DFT results

Within r2SCAN meta-GGA, BaF6S (space group C2, #5) is found to have an energy above hull of 119 meV/atom, a cohesive energy of 3.85 eV/atom and a density of 3.90 g/cm³.